DFT results

ZrTi3 in P63/mmc, (0001) surface, 7.0 Å film / PBEsol / electronic density of states near the Fermi level (within about 0.2 eV): 1.915 states/eV per atom